Simulation summary

[PET-MAD-S 1.6 (machine-learned potential)] SnGeSeTe (R3m) (remark: doubtful: it relaxed to a cell whose proportions differ from the given one's by over 8%): atomic volume = 28.5 Å³/atom